| formula | symmetry | system | theory | remark | result |
|---|---|---|---|---|---|
| ZrAl2 | P6/mmm | - | HSE12s | - | electronic DOS in a window of about ±0.4 eV centered on the Fermi energy 0.358 states/eV per atom; highest phonon frequency at q = 0 for the cell used in the calculation 433.1 cm^-1 |
| HfRh2Zn | Immm | - | PBEsol | - | electronic DOS in a window of about ±0.4 eV centered on the Fermi energy 0.272 states/eV per atom |
| MgYPdSi2 | No. 22 | - | vdW-DF3-opt2 | - | electronic DOS in a window of about ±0.4 eV centered on the Fermi energy 0.242 states/eV per atom |
| Ag4AuSn | No. 5 | - | r2SCAN | - | electronic DOS in a window of about ±0.4 eV centered on the Fermi energy 0.252 states/eV per atom; highest phonon frequency at q = 0 for the cell used in the calculation 150.1 cm^-1; ΔE_mix vs. R32 Au5Sn and R32 Ag5Sn -30.67 meV atom⁻¹ |
| CdGdNiGe2 | No. 22 | - | PBEsol+U | - | electronic DOS in a window of about ±0.4 eV centered on the Fermi energy 0.294 states/eV per atom; degree of spin polarisation around EF 2.54 %; largest single-site spin moment (m_max) 6.924 μ_B |
| PdTa2S4Se2 | C2/m | - | SCAN+rVV10 | - | electronic DOS in a window of about ±0.4 eV centered on the Fermi energy 0.141 states/eV per atom |
| Ta4P4TeSe3 | C2 | - | SG4 | - | electronic DOS in a window of about ±0.4 eV centered on the Fermi energy 0.439 states/eV per atom; ΔE_mix vs. Immm TaPSe and Immm TaPTe 17.33 meV atom⁻¹ |
| HfAuGa | No. 187 | - | HSE06 | doubtful: it relaxed to a cell whose proportions differ from the given one's by over 8% | electronic DOS in a window of about ±0.4 eV centered on the Fermi energy 0.213 states/eV per atom |
| V10NiPt | No. 2 | - | r2SCAN | - | electronic DOS in a window of about ±0.4 eV centered on the Fermi energy 0.930 states/eV per atom; highest phonon frequency at q = 0 for the cell used in the calculation 337.8 cm^-1 |
| TaNb3V4Al4 | Pmm2 | +1% biaxial strain in the (001) plane | HSE06 | - | electronic DOS in a window of about ±0.4 eV centered on the Fermi energy 0.602 states/eV per atom; ΔE vs. the undeformed cell 3.169 meV atom⁻¹; average of the two in-plane principal stresses (tension taken as positive) 3.076 GPa |
| La2TaNb3Ir4 | No. 21 | - | SCAN | - | electronic DOS in a window of about ±0.4 eV centered on the Fermi energy 0.604 states/eV per atom |
| YScB4 | Pmmm | 1 + 1 superlattice | HSE06 | - | electronic DOS in a window of about ±0.4 eV centered on the Fermi energy 0.240 states/eV per atom |
| Rh2Ni2Mg3In | No. 69 | - | HSE06 | - | electronic DOS in a window of about ±0.4 eV centered on the Fermi energy 0.184 states/eV per atom; G_VRH 72.07 GPa; Young's modulus E in the Hill approximation 181.4 GPa; highest phonon frequency at q = 0 for the cell used in the calculation 336.0 cm^-1; ΔE_mix vs. P4/mmm RhNiMg2 and P4/mmm RhNiIn2 -68.97 meV atom⁻¹; Poisson's ratio νH in the Hill approximation 0.258 |
| PbSi2Ge3 | P3m1 | on the lattice of SnSi2Ge3 | HISS+SOC | - | electronic DOS in a window of about ±0.4 eV centered on the Fermi energy 0.097 states/eV per atom |
| VRhZn | No. 129 | - | HSE06 | - | electronic DOS in a window of about ±0.4 eV centered on the Fermi energy 0.414 states/eV per atom |
| LaIr2B2N | No. 69 | - | r2SCAN | - | electronic DOS in a window of about ±0.4 eV centered on the Fermi energy 0.174 states/eV per atom |
| CSi3 | No. 156 | - | HSE06 | - | electronic DOS in a window of about ±0.4 eV centered on the Fermi energy 0.111 states/eV per atom |
| 9R-BaRuO3 | No. 166 | -3.6% uniaxial deformation along [11-20] | r2SCAN | doubtful: the average over energy may be far from the value at the Fermi level itself, and can even change the other way | electronic DOS in a window of about ±0.4 eV centered on the Fermi energy 0.575 states/eV per atom |
| La3Au2Zn | P4/mmm | - | HSE06 | - | electronic DOS in a window of about ±0.4 eV centered on the Fermi energy 0.670 states/eV per atom; highest phonon frequency at q = 0 for the cell used in the calculation 139.9 cm^-1 |
| Ag8Ge | No. 139 | - | r2SCAN+D3(BJ) | - | electronic DOS in a window of about ±0.4 eV centered on the Fermi energy 0.259 states/eV per atom |
| MnPtNi4 | No. 10 | - | r2SCAN | - | electronic DOS in a window of about ±0.4 eV centered on the Fermi energy 0.784 states/eV per atom; degree of spin polarisation around EF -52.14 %; largest single-site spin moment (m_max) 3.813 μ_B |
| 312 MAX phase Ti3C2Sn | - | - | PBEsol | - | electronic DOS in a window of about ±0.4 eV centered on the Fermi energy 0.331 states/eV per atom |
| TiIrRhSn | No. 119 | - | PBEsol | - | electronic DOS in a window of about ±0.4 eV centered on the Fermi energy 0.542 states/eV per atom; highest phonon frequency at q = 0 for the cell used in the calculation 300.9 cm^-1; ΔE_mix vs. I4/mmm TiRh2Sn and I4/mmm TiIr2Sn -7.526 meV atom⁻¹ |
| MgZr4Zn | No. 123 | - | LDA | - | electronic DOS in a window of about ±0.4 eV centered on the Fermi energy 0.977 states/eV per atom |